{"compound": "intact Si–O bond near the interface between HfSiO4 and Si(001)", "system": "0.1 Å into the Si from interface 1, the upper (001) face of Si against HfSiO4, total charge 0, reaction: among the atoms of Si-O + H2O, a step that breaks O-H and forms Si-O and O-H", "method": "HSE06 + transition-state theory with a kT/h prefactor", "remark": "one path at one site in one model; a more direct path may be much lower; not checked against measurements", "log10 kf (kf in s⁻¹, ZPE-corrected) at 125 °C": -7.5, "log10 kf (kf in s⁻¹, ZPE-corrected) at 400 °C": 1.1, "common logarithm of the zero-point-corrected back-reaction rate in s⁻¹ at 125 °C": 7.0, "common logarithm of the zero-point-corrected back-reaction rate in s⁻¹ at 400 °C": 9.7}
{"compound": "Si3≡Si• dangling bond near the HfO2/Si(001) interface", "system": "0.7 Å into the Si from interface 2, the lower (001) face of Si against HfO2, total charge 0, reaction: Si-H + H2O → Si-OH + H2", "method": "r²SCAN+rVV10 + transition-state theory with a kT/h prefactor", "remark": "one path at one site in one model; an end point may not be fully relaxed; more than one step, with one saddle converged; not checked against measurements", "log10 kf (kf in s⁻¹, ZPE-corrected) at 125 °C": 3.7, "log10 kf (kf in s⁻¹, ZPE-corrected) at 400 °C": 7.7}